{"compound": "monoclinic gallium(III) oxide", "system": "substitutional beryllium impurity at the gallium site adjacent to a vacant oxygen site, charge 0, spin 1/2, on the Ga site with 4 O at a mean 1.84 Å and the O site with 3 Ga at a mean 1.91 Å, about Cs symmetry, nucleus: Ga with 4 O at 1.83 to 1.86 Å, 3.31 Å from the atom with the most spin, mean of 2 alike", "method": "DD-PBE0 on HSE06 geometries", "remark": "this charge is never the stable one", "e²qQ/h for ⁶⁹Ga [MHz]": 16.1, "local spin population from Voronoi analysis [electrons]": 0.006}
{"compound": "amorphous multicomponent oxide with In, Ga and Zn cations in a mole ratio of 10:1:1", "system": "In atom (bonded to 5 O; 3.70 Å from the defect) at an O vacancy holding one H (charge -1; as H on metal; the missing O was bonded to 4 In; nearest metals In at 2.0 Å, In at 2.0 Å, In at 2.5 Å, In at 2.5 Å and Zn at 3.4 Å)", "method": "LAK on r²SCAN geometries", "remark": "such values missed their lab check, which had only other elements; a learned potential made the glass; it may ionize in a larger cell; metals trap two of the electrons, and in HSE06 such forms are almost never as stable as charge +1", "¹¹⁵In quadrupolar coupling constant C_Q [MHz]": 146}
{"compound": "COOH adsorbed on Rh(211) precovered with 1.7 (EtCp) per nm²", "system": "1.78 nm² cell", "method": "rev-vdW-DF2", "minimum adsorbate–surface O–Rh distance [Å]": 2.15, "minimum adsorbate–surface C–Rh distance [Å]": 1.96, "largest O-C bond length inside the adsorbate [Å]": 1.35, "r(O–H) within the adsorbate [Å]": 0.98}
{"compound": "monoclinic HfO2", "space_group": "P21/c", "system": "Ir on Hf's site, charge -2, spin 1/2, about C1 symmetry, nucleus: Hf with 7 O at 2.04 to 2.30 Å, 3.59 Å from the atom with the most spin", "method": "DD-PBE0 on HSE06 geometries", "remark": "this charge is never the stable one", "local spin population from Voronoi analysis [electrons]": 0.007}